Simulation summary

r²SCAN+rVV10, from the elastic constants gives CaBeSn2As4 [I-4] a longitudinal sound speed of a polycrystal of 4.03 km/s, a shear sound speed of a polycrystal of 1.78 km/s and a Debye temperature from the elastic constants of 200 K.
r²SCAN, from the elastic constants predicts that Ga3AlN4 [Pm] has a longitudinal sound speed of a polycrystal of 8.11 km/s, a shear sound speed of a polycrystal of 4.66 km/s and a Debye temperature from the elastic constants of 688 K.
r²SCAN, from the elastic constants gives TiSi2O6 [C2/c] a longitudinal sound speed of a polycrystal of 8.15 km/s, a shear sound speed of a polycrystal of 4.76 km/s and a Debye temperature from the elastic constants of 692 K.
r²SCAN, from the elastic constants predicts that pyrochlore Bi2Ru2O7 has a longitudinal sound speed of a polycrystal of 5.88 km/s, a shear sound speed of a polycrystal of 3.13 km/s and a Debye temperature from the elastic constants of 449 K.
r²SCAN, from the elastic constants gives MgHgO2 [R-3m] a longitudinal sound speed of a polycrystal of 4.28 km/s, a shear sound speed of a polycrystal of 1.92 km/s and a Debye temperature from the elastic constants of 212 K.
r²SCAN, from the elastic constants gives GaAlN2 [P3m1] a longitudinal sound speed of a polycrystal of 8.80 km/s, a shear sound speed of a polycrystal of 5.08 km/s and a Debye temperature from the elastic constants of 755 K.
r²SCAN+rVV10, from the elastic constants gives WTe3O12 [R-3] a longitudinal sound speed of a polycrystal of 6.21 km/s, a shear sound speed of a polycrystal of 4.15 km/s and a Debye temperature from the elastic constants of 571 K.
r²SCAN, from the elastic constants gives FeB2 [Pnma] a longitudinal sound speed of a polycrystal of 10.50 km/s, a shear sound speed of a polycrystal of 6.49 km/s and a Debye temperature from the elastic constants of 1108 K.
r²SCAN+U+rVV10, from the elastic constants gives CsTlMnCl4 [P4/nmm] a longitudinal sound speed of a polycrystal of 2.90 km/s, a shear sound speed of a polycrystal of 1.28 km/s and a Debye temperature from the elastic constants of 126 K.
r²SCAN, from the elastic constants predicts that B2AsP [P-4m2] has a longitudinal sound speed of a polycrystal of 9.28 km/s, a shear sound speed of a polycrystal of 6.06 km/s and a Debye temperature from the elastic constants of 847 K.
r²SCAN+rVV10, from the elastic constants predicts that Zn2GeSiP4 [I-4] has a longitudinal sound speed of a polycrystal of 6.62 km/s, a shear sound speed of a polycrystal of 3.87 km/s and a Debye temperature from the elastic constants of 473 K.
r²SCAN, from the elastic constants gives CaP [P-62m] a longitudinal sound speed of a polycrystal of 6.55 km/s, a shear sound speed of a polycrystal of 3.86 km/s and a Debye temperature from the elastic constants of 440 K.